Calculated properties

According to DFT (PBE), the (11-20) surface of NiAs-type CrSb (slab thickness = 8.0 Å) has a surface energy of 1.00 J/m2.
At the PBE+D3(BJ) level, a freestanding sheet of PbSn₃O₄ (Amm2) (2 ML) (remark: doubtful) shows an electron affinity of 2.64 eV.